{"compound": "HfTi3Br10I2", "space_group": "#8", "method": "r2SCAN+D3(BJ)", "remark": "doubtful", "density of states within about 0.4 eV of the Fermi level [states/eV per atom]": 0.335, "spin polarisation near the Fermi level [%]": 33.34, "largest spin moment on one atom [μB]": 1.093, "energy of mixing from Ti2Br5I and Hf2Br5I in the Amm2 structure [meV/atom]": -28.24}
{"compound": "Zr6N5", "space_group": "#12", "system": "F dopant on a N site (FN) (site 1 of 3), site fraction 1/15", "method": "r2SCAN+D3(BJ)-ATM", "density of states within about 0.4 eV of the Fermi level [states/eV per atom]": 0.360}
{"compound": "RbLiBr2", "space_group": "Immm", "system": "(001) surface, 7.7 Å film", "method": "r2SCAN+rVV10", "ionization potential [eV]": 6.42}
{"compound": "In3Sb2", "space_group": "#164", "method": "r2SCAN+SOC", "volume [Å³/atom]": 31.1}
{"compound": "(11-20)-oriented SrTiSb2 surface", "space_group": "#166", "system": "film thickness 8.2 Å", "method": "HSE", "remark": "doubtful: this k-mesh is coarse for a metal", "electron affinity [eV]": 3.37}
{"compound": "(100)-oriented GdCuOSe surface", "space_group": "#129", "system": "film thickness 3.9 Å", "method": "GGA-PBEsol", "ionization potential [eV]": 4.06}
{"compound": "Y2PdGa", "space_group": "#123", "system": "Al dopant on a Ga site (AlGa), site fraction 1/8", "method": "r2SCAN+SOC", "remark": "doubtful: it includes the strain energy of another functional's geometry", "substitution energy [eV]": 0.46}
{"compound": "(110)-oriented ordered Sn0.5Ge0.25Si0.25 surface", "space_group": "#122", "system": "slab thickness 8.6 Å, H-passivated", "method": "PBEsol+D3(BJ)", "ionization potential [eV]": 4.49}
{"compound": "Na2LaTcN4", "space_group": "#5", "method": "GGA-PBEsol", "lattice constant a [Å]": 7.592, "lattice constant c [Å]": 5.369, "density [g/cm³]": 4.098, "mean distance to the nearest neighbour [Å]": 2.036, "mean distance from Tc to its 4 nearest neighbours [Å]": 1.803}
{"compound": "MgZn5O6", "space_group": "#115", "system": "neutral H interstitial defect (H_i), 48-atom cell, chemical potentials of the pure elements", "method": "MACE-MPA-0 (machine-learned potential)", "formation energy [eV]": 0.80}
{"compound": "cubic Laves phase NbCo2", "system": "Sb dopant on a Co site (SbCo), Sb doping level: 6.25%", "method": "WC", "density of states within about 0.4 eV of the Fermi level [states/eV per atom]": 1.456}
{"compound": "ScVF6", "space_group": "#225", "system": "neutral vanadium monovacancy (v_V), supercell of 32 atoms", "method": "r²SCAN", "mean outward shift of the defect site's first shell of neighbours [Å]": 0.159, "largest shift of a host atom [Å]": 0.159}